Calculated properties

RhRu$_2$Sc$_3$ (space group P$\bar{3}$m1) by optB88-vdW (remark: doubtful: it includes the strain energy of another functional's geometry) -> energy of mixing from ScRh and ScRu in the Pm-3m structure -24.68 meV/atom